Crystal & Space group & System & Functional & Remark & Result \\
\hline
IrNiCoCu & P3m1 & - & revTPSS & doubtful: it includes the strain energy of another functional's geometry & ΔH$_f$ 0.10 eV/atom \\
TiPd2Ag4 & C2/m & +1% uniaxial strain along [010] & r²SCAN & - & longest Pd–X distance (X = first-shell neighbor) 3.114 Å \\